cubic Y₂O₃, vanadium replacing Y, most stable geometry for each charge state by DD-r2SCAN (remark: the supercell may bias an open shell's anisotropy; not checked against measurements) -> slope of the formation energy with tensile biaxial strain in the (001) plane (charge +1, Fermi level at the valence band top, minimum over orientations) 123 meV/%, slope of the formation energy with tensile biaxial strain in the (001) plane (charge +1, Fermi level at the valence band top, maximum over orientations) 161 meV/%, slope of the formation energy with tensile strain under uniaxial stress along [110] (charge +1, Fermi level at the valence band top, minimum over orientations) 46 meV/%, slope of the formation energy with tensile strain under uniaxial stress along [110] (charge +1, Fermi level at the valence band top, maximum over orientations) 65 meV/%
Mo(110) with one threefold-site O atom per two top-layer Mo atoms (2×1 periodicity), Mo atom (in ClMoO2; bonded to 2 O and Cl, and to O and Mo of the surface) of the adsorbed product of the step MoO2Cl2 → MoO2Cl* + Cl*, surface coverage 0.89 nm⁻² by RPBE ΔSCF on r2SCAN+rVV10 geometries (remark: its lab check passed, but had no case like this; the product may have lower forms; less sure for a transition metal in a compound) -> core-level Mo 3d5/2 binding energy (from the Fermi level, calibrated to one measured line) 229.39 eV, core-level Mo 3d5/2 binding-energy shift (relative to the substrate's own line) 1.50 eV
Hf₀.₅Zr₀.₅O₂:Ti (Pca2₁, Ti on 12.5% of cation sites), (001) film, -2% biaxial strain, Hf₁₄Zr₁₄Ti₄O₆₄ SQS cell, homogeneous polarization switching via the tetragonal phase by r2SCAN (remark: the same calculation in r2SCAN+rVV10 missed its lab check; real films switch at far lower fields) -> intrinsic coercive field from the path's steepest slope (forward) 15.4 MV/cm, intrinsic coercive field from the path's steepest slope (backward) 15.2 MV/cm
amorphous In-Ga-Zn-O (In:Ga:Zn = 1:4:1), Ga atom (bonded to 4 O; 3.31 Å from the defect) at an O vacancy holding two H (charge +2; as one H on metal and a hydroxyl; the missing O was bonded to 2 Ga and 1 Zn; nearest metals Ga at 1.9 Å, Ga at 2.2 Å, Zn at 2.6 Å, Ga at 3.0 Å and Ga at 3.6 Å) by HSE06 on r2SCAN geometries (remark: such values missed their lab check; a learned potential made the glass; the sign means little, as η is near 1) -> quadrupole coupling C_Q of ⁷¹Ga -19.5 MHz